Al2Co, (001) thin film, ~8 Å thick, outermost Al replaced by Ga
functional: GGA-PBEsol
N(E) within ~0.2 eV of EF: 0.565 states/eV per atom
spin polarization P close to the Fermi level: 3.03 %
highest spin magnetic moment among all atomic sites: 0.909 μB

Ge2Si2TaW, (100) thin film, thickness: approx. 8 Å, indexing: ordered cell, substitution: Pt for outermost Ge
functional: GGA-PBEsol
N(E) within ~0.2 eV of EF: 0.670 states/eV per atom

Al2NP(10-10) (R-3m, No. 166), 5.4 Å thin film
functional: GGA-PBE
N(E) within ~0.2 eV of EF: 0.239 states/eV per atom

PdTh (Pnma, No. 62)
functional: GGA-PBEsol
N(E) within ~0.2 eV of EF: 0.865 states/eV per atom